Computed values

With strained cells' stresses (r²SCAN+rVV10), we obtain for orthorhombic Ba3Bi4 intermetallic (Fdd2) (temperature: 300, bands: hse06, carriers: holes, doping: 19) a longitudinal modulus used as AMSET input of 44 GPa.

With strained cells' stresses (r²SCAN), we obtain for half-Heusler ZrPdPb (temperature: 900, bands: hse06, carriers: electrons, doping: 19) a longitudinal modulus used as AMSET input of 189 GPa.

With strained cells' stresses (r²SCAN), we obtain for monoclinic Cu4CdZnO8 (copper cadmium zinc oxide) (P2/c) a longitudinal modulus used as AMSET input of 223 GPa.

Calculations on tetragonal silicon ditelluride (I-42d) (temperature: 900, bands: hse06, carriers: electrons, doping: 19) with strained cells' stresses (r²SCAN) yield a longitudinal modulus used as AMSET input of 33 GPa.